Simulation summary

LAK on r²SCAN geometries gives an In atom (bonded to 5 O; 3.98 Å from the defect) at an O vacancy (charge +2; the missing O was bonded to 2 In and 1 Zn; nearest metals Zn at 2.0 Å, In at 2.1 Å, In at 2.3 Å, Zn at 2.7 Å and Zn at 3.1 Å) in InGaZnO4 in the amorphous state (remark: such values missed their lab check, which had only other elements; a learned potential made the glass) a C_Q(¹¹⁵In) of 329 MHz.